{"compound": "TaSn(001) slab", "space_group": "P213, #198", "system": "t_film = 13.5 Å", "method": "optB88-vdW", "E_surf [J m-2]": 1.23}
{"compound": "V2TiO5(001) slab", "space_group": "Cmcm, #63", "system": "t_film = 14.6 Å", "method": "r²SCAN", "valence band maximum below the vacuum level [eV]": 3.85}
{"compound": "Ga3N2P(11-20) slab", "space_group": "P3m1, #156", "system": "t_film = 5.1 Å", "method": "r2SCAN+D3(BJ)-ATM", "calculated direct band gap [eV]": 1.409}
{"compound": "Ta2CuS4", "space_group": "P3m1", "system": "N substituting for S (site 4 of 4), 1 in 16", "method": "rev-vdW-DF2", "energy of substitution [eV]": 1.43}
{"compound": "TiIrPt2", "space_group": "P4/mmm, #123", "method": "r2SCAN+rVV10", "density of electronic states g(E) within roughly 0.4 eV on either side of the Fermi level [states/eV per atom]": 0.485}
{"compound": "WMoSSe3", "space_group": "R3m, #160", "system": "F_{S} defect, 1/4 substitution", "method": "PBE0", "remark": "doubtful", "net spin magnetisation per cell [Bohr magnetons]": 1, "highest spin moment of any atom [Bohr magnetons]": 0.432}
{"compound": "FePt4Ni4(100) slab", "space_group": "I4/mmm, #139", "system": "t_film = 7.8 Å", "method": "EAM (force field)", "E_surf [J m-2]": 2.53}
{"compound": "Ti3InS6", "space_group": "R-3, #148", "system": "Sc_{In} defect, 1/4 substitution", "method": "r²SCAN", "remark": "doubtful", "density of electronic states g(E) within roughly 0.4 eV on either side of the Fermi level [states/eV per atom]": 0.569}
{"compound": "Ta2Mo3CrC6", "space_group": "P3m1, #156", "system": "neutral C_{i} defect, calculated in a cell of 48 atoms", "method": "HISS", "density of electronic states g(E) within roughly 0.4 eV on either side of the Fermi level [states/eV per atom]": 0.262}
{"compound": "Ba2PdZn3Ga4", "space_group": "P-4m2, #115", "system": "neutral Ga_{Zn} defect (4-fold site), 30-atom supercell, elemental reference states", "method": "PET-MAD-S 1.6 (machine-learned potential)", "energy of formation [eV]": -0.31}
{"compound": "stibnite (Sb2S3)", "system": "Se_{S} defect (2-fold site), 1/24 substitution", "method": "r2SCAN+D3(BJ)", "energy of substitution [eV]": 0.19}
{"compound": "NaP(001) slab", "space_group": "P212121, #19", "system": "t_film = 15.1 Å", "method": "LDA", "remark": "doubtful: it includes the strain energy of another functional's geometry", "E_surf [J m-2]": 0.38}